Calculated properties

* hexagonal GaSiSr (P$\bar{6}$m2, no. 187), In$_{\mathrm{Ga}}$, 1 in 8: hybrid DFT (HSE06) ΔE$_{sub}$ 0.57 eV